| Formula | System | Method | Remark | Barrier height measured from the adsorbed state [eV] | E_TS relative to the separated reactants [eV] |
|---|---|---|---|---|---|
| amorphous SiO2 after drying, with exposed, strained Si and a free OH coverage of 1.4 per nm² | reaction BCl3 → BCl2* + Cl* (opening one of the surface's Si-O bonds), 1.45 nm² supercell | HSE06-D3(BJ)//r2SCAN+rVV10 | r2SCAN+rVV10 missed its lab check on barriers; one patch of a glass that a learned potential made; the slab has a lower form | 0.34 | -0.32 |